DFT results

Within LDA, Zn2Cd2SSe2Te (Amm2) (remark: doubtful: it includes the strain energy of another functional's geometry) is found to have a heat of formation of -0.53 eV per atom.

Mg₂Al₂MnS₆ (No. 12) was studied in BEEF-vdW, where its heat of formation equals -1.15 eV per atom.

NbPtGa (No. 189) was studied in PBEsol, where its heat of formation equals -0.54 eV per atom.

LaPtAsO (No. 129) was studied in TM (remark: doubtful: it includes the strain energy of another functional's geometry), where its heat of formation equals -1.92 eV per atom.

Within r²SCAN, CsPbCO₃F (No. 187) is found to have a heat of formation of -1.96 eV per atom.

Zr₄AlSiC₂ (No. 187) was studied in MS2 (remark: doubtful: it includes the strain energy of another functional's geometry), where its heat of formation equals -0.76 eV per atom.

Within PBEsol, CsRbMgH4 (Cmcm) is found to have a heat of formation of -0.27 eV per atom.

Within r²SCAN, Cs2NaIrO6 (Fm-3m) is found to have a heat of formation of -1.12 eV per atom.

Lu₃TlC (No. 221) was studied in SCAN, where its heat of formation equals -0.71 eV per atom.

Within r2SCAN+D3(BJ), SnBiSe₃ (No. 148) is found to have a heat of formation of -0.37 eV per atom.

Within HSE06, KGaSiS₄ (No. 82) (I-4 order with 33% unlike pairs) is found to have a heat of formation of -0.89 eV per atom.

Within PBEsol+D3, Cu₅SnSi (No. 123) (remark: doubtful: it includes the strain energy of another functional's geometry) is found to have a heat of formation of -0.01 eV per atom.

Within r2SCAN+SOC, Ca₅Cd₄Sn (No. 123) (remark: doubtful: it includes the strain energy of another functional's geometry) is found to have a heat of formation of -0.44 eV per atom.

Bi₂FeAlO₆ (No. 123) was studied in vdW-DF2 (remark: doubtful: it includes the strain energy of another functional's geometry), where its heat of formation equals -1.70 eV per atom.

Within PBEsol, eta-AuSn4 (Ccce) (started as Ccce) is found to have a heat of formation of -0.13 eV per atom. In the lab, AuSn4 (η, Aea2) shows a formation enthalpy of -38.7 kJ/mol (273 K).

Ti₃Co₈Al (No. 156) was studied in PBEsol, where its heat of formation equals -0.36 eV per atom.